DFT results

When a C atom (in C2H5OSi; bonded to 3 H and C) of the adsorbed product of the step O-H* + (O)2Si(OEt)2* → (O)3Si(OEt)* + EtOH (earlier: Si(OEt)4 binds at O-H and loses OEt as EtOH, then the grafted group loses OEt as EtOH to another O-H) on amorphous SiO2 with 4.1 OH per nm² (coverage 0.69 per nm²) is calculated with PBEsol ΔSCF on r2SCAN+rVV10 geometries (remark: not checked against measurements; one small patch, and a learned potential made the glass; the surface is metastable, as it has a lower form; the product may have lower forms), the core-level C 1s binding-energy shift (relative to C bonded to 3 H and C in gaseous Si(OEt)4) is -0.13 eV. When a C atom (bonded to H, O and 2 C) of intact adsorbed AlMe2(OiPr) on bare β-Si$_3$N$_4$ (0001) surface (coverage 0.67 per nm²) is calculated with r2SCAN ΔSCF on r2SCAN+rVV10 geometries (remark: not checked against measurements; the surface is metastable, as it has a lower form; at best metastable, as a reacted form is lower), the core-level C 1s binding-energy shift (relative to C bonded to H, O and 2 C in gaseous AlMe2(OiPr)) is 0.89 eV, the initial-state part of the C 1s shift (relative to C bonded to H, O and 2 C in gaseous AlMe2(OiPr)) is 1.99 eV and the final-state (screening) part of the C 1s shift (relative to C bonded to H, O and 2 C in gaseous AlMe2(OiPr)) is -1.10 eV.